A neutral Cu interstitial in Rb3AlF6 (I4/m) (30-atom cell, from the pure elements) was studied in DFT-LDA (remark: doubtful: it includes the strain energy of another functional's geometry), where its E_form equals 4.27 eV.